diamond cubic Si, Sn_Si-Cu_i associate, spin magnetic moments of 0 and 1 μB in charge states +1 and 0, respectively | HISS (remark: depends on the cell's size; such barriers missed their lab check, and real ones can be far lower) | ΔEb for e⁻ capture (Marcus), initial charge state +1: 0.13 eV
cubic GaP, H_i center, total magnetic moment 1 μB for q = 0 and 0 μB for q = -1, metastable configuration at q = 0 | DFT-HSE06 (remark: one charge is never the lowest (negative U); such barriers missed their lab check, and real ones can be far lower) | ΔEb for h⁺ capture (Marcus), initial charge state -1: 0.03 eV
rock salt MgO, Rh_Mg center, spin magnetic moments of 0 and 1 μB in charge states +1 and 0, respectively | DFT-HSE06 (remark: such barriers missed their lab check, and real ones can be far lower) | ΔEb for e⁻ capture (Marcus), initial charge state +1: 0.21 eV | classical barrier for hole capture at charge state 0 (configuration-coordinate diagram): 0.93 eV | ΔEb for h⁺ capture (Marcus), initial charge state 0: 0.67 eV
wurtzite AlN in P63mc, interstitial N, net spin 1 μB at charge 0 and 0 μB at charge -1 | DD-r2SCAN (remark: such barriers missed their lab check, and real ones can be far lower) | ΔEb for h⁺ capture (Marcus), initial charge state -1: 0.65 eV
α-Al2O3 in R-3c, C_O-V_O associate, total magnetic moment 1 μB for q = +1 and 0 μB for q = 0, metastable configuration at q = +1 | DD-r2SCAN (remark: such barriers missed their lab check, and real ones can be far lower) | ΔEb for e⁻ capture (Marcus), initial charge state +1: 2.45 eV
cuprite Cu2O, Mg_Cu center, spin magnetic moments of 0 and 1 μB in charge states +1 and 0, respectively | DD-r2SCAN (remark: it has rearranged away from the named sites; such barriers missed their lab check, and real ones can be far lower) | ΔEb for e⁻ capture (Marcus), initial charge state +1: 0.44 eV | classical barrier for hole capture at charge state 0 (configuration-coordinate diagram): 2.22 eV
wurtzite GaN in P63mc, Al on Ga's site next to a vacancy of N, net spin 1 μB at charge +2 and 0 μB at charge +1 | DFT-r2SCAN (remark: one charge is never the lowest (negative U); the pair isn't bound at some charges; one charge would lose its carrier to a band; from an extrapolated curve; such barriers missed their lab check, and real ones can be far lower) | ΔEb for e⁻ capture (Marcus), initial charge state +2: 0.85 eV | ΔEb for h⁺ capture (Marcus), initial charge state +1: 0.24 eV
quartz (SiO2) in P3_221, Sn_Si-V_Si associate, spin magnetic moments of 0 and 1 μB in charge states -2 and -3, respectively | DD-r2SCAN (remark: the same atoms are lower as another defect; a lower electronic state was found; it has rearranged away from the named sites; one charge is never the lowest (negative U); an unsure charge correction; one vibration describes it poorly; from an extrapolated curve; such barriers missed their lab check, and real ones can be far lower) | ΔEb for e⁻ capture (Marcus), initial charge state -2: 0.64 eV
β-Ga2O3 in C2/m, Zn on Ga's site next to interstitial H, on the Ga site with 4 O neighbours at a mean 1.84 Å, net spin 1 μB at charge +1 and 0 μB at charge 0 | DFT-r2SCAN (remark: from an extrapolated curve; such barriers missed their lab check, and real ones can be far lower) | ΔEb for e⁻ capture (Marcus), initial charge state +1: 1.53 eV
InGaZnO4 in P2/m, Mg_Zn-V_Zn associate, cation-ordered cell, M = 1 μB at charge -1, M = 0 μB at charge -2 | DFT-r2SCAN (remark: one charge is never the lowest (negative U); from an extrapolated curve; such barriers missed their lab check, and real ones can be far lower) | ΔEb for e⁻ capture (Marcus), initial charge state -1: 0.63 eV | classical barrier for hole capture at charge state -2 (configuration-coordinate diagram): 0.00 eV | ΔEb for h⁺ capture (Marcus), initial charge state -2: 0.00 eV
monoclinic HfO2 in P2_1/c, W_i center, spin magnetic moments of 0 and 1 μB in charge states +2 and +1, respectively | DFT-r2SCAN (remark: the carrier changes its orbital on the way; such barriers missed their lab check, and real ones can be far lower) | ΔEb for e⁻ capture (Marcus), initial charge state +2: 0.01 eV
wurtzite ZnO in P63mc, In on Zn's site next to a vacancy of O, net spin 0 μB at charge +3 and 1 μB at charge +2, in a metastable form at charge +3 | DFT-HSE06 (remark: one charge is never the lowest (negative U); the pair isn't bound at some charges; one vibration describes it poorly; such barriers missed their lab check, and real ones can be far lower) | ΔEb for e⁻ capture (Marcus), initial charge state +3: 0.17 eV | classical barrier for hole capture at charge state +2 (configuration-coordinate diagram): 0.10 eV | ΔEb for h⁺ capture (Marcus), initial charge state +2: 0.10 eV